DFT results

[PBEsol] ZnCd4Te5 [I-4, tetragonal], neutral Zn_Cd defect, pure-element reservoirs, 30-atom supercell: formation energy = 0.03 eV
[MS0] Ce2O2S (11-20) [P-3m1, trigonal], slab thickness = 3.9 Å (remark: doubtful: it includes the strain energy of another functional's geometry): surface energy = 0.83 J/m2